DFT results

PBEsol ΔSCF on r2SCAN+rVV10 geometries predicts that a C atom (in a molecule with no bond to the surface; bonded to 2 H, C and Al; one of 3 alike) of intact adsorbed AlEt3 on Ru(0001) slab with H adatoms in threefold fcc sites at full monolayer coverage (adsorption density 0.99 nm⁻²) (remark: not checked against measurements) has a core-level C 1s binding-energy shift (relative to C bonded to 2 H, C and Al in gaseous AlEt3, after adding the adsorbate-free surface's work function) of -1.56 eV.
HSE06 ΔSCF on r2SCAN+rVV10 geometries gives a C atom (in C2H6Al; bonded to 3 H and Al; C-Al 1.96 Å) of the adsorbed product of the step O-H* + AlMe3 → O-AlMe2* + CH4 on hydroxylated monoclinic HfO2(-111), with 2.3 terminal OH, 2.3 bridging OH and 2.3 H2O per nm² (coverage 0.76 per nm²) (remark: not checked against measurements; the product may have lower forms) a C 1s core-level shift (CLS) referenced to C coordinated by 3 H and Al in the free AlMe3 molecule of -1.39 eV.